First-principles data

crystal & case & theory & remark & result \\
\hline
GaAs(100)-(2×2), ending in As dimers with one H each & etch step *AsH + HCl(g) → Cl (on 2 Ga) + *AsH-H (HCl splitting its H-Cl bond), 1.28 nm² cell & ωB97M-V//r²SCAN+rVV10 & not checked against measurements & ΔE‡ relative to the adsorbed state 1.11 eV; apparent activation barrier relative to the separated reactants 0.78 eV; reverse activation barrier, E$_a$,rev 1.50 eV; effective activation energy E$_a$,eff (largest uphill climb from any state to a later one) 1.11 eV \\
a-SiO$_2$ (4.1 OH/nm²) & etch step (*O)3SiF + Cl2(g) → (*O)2SiClF + *OCl (Cl2 breaking the Si-O back bond), at the Si that starts bonded to F at 1.58, O at 1.60, O at 1.61 and O at 1.63 Å, whose 1.63 Å bond breaks, 1.45 nm² cell & HSE06-D3(BJ)//r²SCAN+rVV10 & r2SCAN+rVV10 missed its lab check on barriers; a lower path may exist; one patch of a glass that a learned potential made; one site of one small amorphous model; the reference surface relaxed to a lower form; the surface is metastable, as it has a lower form & intrinsic activation barrier (referenced to the adsorbed reactants) 3.49 eV; transition state energy E$_{TS}$ referenced to the free reactants 3.04 eV; reverse activation barrier 2.41 eV; largest energy rise from any state to a later one on the reaction profile (overall barrier) 3.49 eV \\
amorphous Al2O3 with 7.2 OH per nm², carrying the product of Mo(cht)(CO)3 → Mo(cht)(CO)2* + CO & reaction Mo(cht)(CO)2* + H2 → Mo(cht)(CO)(H2)* + CO, 1.11 nm² cell & ωB97M-V//r²SCAN+rVV10 & not checked against measurements; one patch of a glass that a learned potential made; the ligand could probably leave far faster unaided; the slab has a lower form & ΔE‡ (from the adsorbed state) 1.57 eV; ΔE$_{TS}$ (vs. separated reactants) 1.41 eV \\
chlorine-terminated Si(001)-2×1 surface & reaction GeCl2(g) + Cl* → GeCl3* (insertion in a surface bond) at a surface Ge atom next to Ge, 2.36 nm² cell & r²SCAN+rVV10 & not checked against measurements & transition-state energy relative to the adsorbed state 0.59 eV; relative energy of the transition state (zero = separated reactants) 0.21 eV; barrier for the reverse reaction 0.94 eV; maximum uphill energy along the reaction pathway, from any state to any later one 0.59 eV \\